DFT results

* CrRu3P2 [Pmc21]: DFT (r2SCAN) d ln M/d ln V 1.30, inverse volume compressibility 214 GPa
* Rb₂CuTaS₄ [Fddd, No. 70]: r2SCAN + SOC magnitude of the valence-band spin splitting 0.00 meV, linear spin-splitting coefficient for holes 0.00 eV Å, conduction-band spin splitting Δc 0.00 meV, conduction-band spin-splitting coefficient α 0.00 eV Å
* Y₄MgRu₂Zn [R-3m, No. 166]: DFT (r2SCAN) CIELAB lightness 75, CIE 1976 a* coordinate -6, CIELAB b* 2, CIELAB chroma C* 6
* Ni₃Bi₄ [C2/m, No. 12]: DFT (r2SCAN) bare Drude plasma energy 5.10 eV, minimum Drude plasma frequency over polarization directions 3.92 eV, energy of the lowest plasmon mode 16.03 eV, −ε′/ε″ (633 nm) 0.46, solar absorptance at zero transmittance 32 %, fraction of daylight transmitted by a 10-nm-thick film 23 %
* Ti₆AuC₄ [Cmcm, No. 63]: DFT (r2SCAN) real part of the relative permittivity at 633 nm 4.7, imaginary permittivity ε″ at 633 nm 15
* Hf2NiRhCu2Al2 [P-4m2]: DFT (r2SCAN) energy width ΔE of the hyperbolic window 0.00 eV, average interband dielectric loss factor ε″ over the 800–2500 nm band 30
* chalcopyrite TlCuS₂: DFT (r2SCAN) Im ε_inter at ħω = 0.5 eV 8.1, Im ε_inter at ħω = 0.75 eV 8.5, Im ε_inter at ħω = 1 eV 13, Im ε_inter at ħω = 1.25 eV 16, Im ε_inter at ħω = 1.5 eV 11, Im ε_inter at ħω = 2 eV 8.2
* Sr₃Au₂P₄ [C2/m, No. 12]: DFT (r2SCAN) average volume per atom 22.6 A^3/atom
* AgAuF₅ [C2/c, No. 15]: r2SCAN+rVV10 Pugh's ratio B/G 2.99, longitudinal wave speed cL 2.72 km s⁻¹, transverse speed of sound 1.31 km s⁻¹, Debye-averaged speed of sound 1.47 km s⁻¹, T_Debye 185 K, minimum lattice contribution to the thermal conductivity 0.53 W m-1 K-1
* SrLaCuGaO₅ [Cm, No. 8]: DFT (r2SCAN) bulk modulus B0 123 GPa
* ordered Hf₀.₅Ti₁.₅Pd [P4mm, No. 99]: DFT (r2SCAN) average volume per atom 16.8 A^3/atom
* Y₃Pd₇P₄ [C2/m, No. 12]: DFT (r2SCAN) Y 4d electron count per atom (filled states) 2.1, yttrium 4d band centre (filled states only, Fermi level at zero) -3.08 eV, Pd 4d electron count per atom (filled states) 9.2, palladium 4d band centre (filled states only, Fermi level at zero) -3.47 eV, P 3p electron count per atom (filled states) 3.8, phosphorus 3p band centre (filled states only, Fermi level at zero) -4.16 eV